PtAl2 (Fm-3m) (fluorite-type structure, in tension along [210], other stresses relaxed) was studied in r2SCAN meta-GGA, where its transverse strain (perpendicular to the load and to [001], at 1% tensile strain) equals -0.3 %, its transverse strain (perpendicular to the load and to [001], at 2.5% tensile strain) equals -0.8 %, its transverse strain (perpendicular to the load and to [001], at 5% tensile strain) equals -1.5 % and its transverse strain (perpendicular to the load and to [001], at 7.5% tensile strain) equals -2.2 %.